First-principles data

compound, symmetry, system, theory, remark, result
InAl3P4, P-43m, "Ir on Al's site, an ordered alloy", HSE06 hybrid DFT, -, "distance from the Ir atom to its nearest neighbour, P (charge -1) 2.31 Å; displacement of the Ir atom from the lattice site (charge -1) 0.13 Å; distance from the Ir atom to its nearest neighbour, P (charge -2) 2.32 Å; displacement of the Ir atom from the lattice site (charge -2) 0.10 Å"
InAlP2, P-4m2, point defect Ir_Al, r2SCAN meta-GGA, this charge state isn't settled, "distance from the Ir atom to its nearest neighbour, P (charge 0) 2.30 Å; displacement of the Ir atom from the lattice site (charge 0) 0.22 Å; distance from the Ir atom to its nearest neighbour, P (charge -1) 2.31 Å; displacement of the Ir atom from the lattice site (charge -1) 0.17 Å; distance from the Ir atom to its nearest neighbour, P (charge -2) 2.32 Å; displacement of the Ir atom from the lattice site (charge -2) 0.20 Å"